ScBiS [P4/nmm]; PET-OMat-S (machine-learned potential); minimum optical phonon frequency ω_min at the Γ point (imaginary modes negative): -86.09 cm⁻¹
Ru3PtPdNi7 [Pmmm]; SevenNet-l3i5 (machine-learned potential); minimum optical phonon frequency ω_min at the Γ point (imaginary modes negative): 79.61 cm⁻¹
FeIr2Al3 [P4/mmm]; MACE-MPA-0 (machine-learned potential); minimum optical phonon frequency ω_min at the Γ point (imaginary modes negative): 90.11 cm⁻¹
Cs2AgCl [Cmcm]; SevenNet-0 (machine-learned potential); minimum optical phonon frequency ω_min at the Γ point (imaginary modes negative): 24.74 cm⁻¹